DFT results

An O atom (of a hydroxyl; neighbours Ga at 1.83 Å (which has 4 O), Zn at 1.97 Å (4 O); H at 1.003 Å; 1.0 Å from the defect) at interstitial H (charge -1; as a hydroxyl; nearest metals Zn at 2.4 Å, Ga at 2.5 Å, Ga at 2.5 Å, In at 2.7 Å and Zn at 3.2 Å) in am-InGaZnO4 was studied in r2SCAN (remark: not checked against measurements; a learned potential made the glass; metals trap two of the electrons, and in HSE06 such forms are almost never as stable as charge +1; includes a lasting rearrangement of the glass; without the cell's charged background, about 0.2 eV higher per unit of positive charge; with the core hole its sign may differ), where its initial-state O 1s core-level binding energy shift relative to the O average in the defect-free film equals 0.28 eV and its initial-state contribution to the O 1s binding energy shift, referenced to the same atom with no defect present equals -0.12 eV.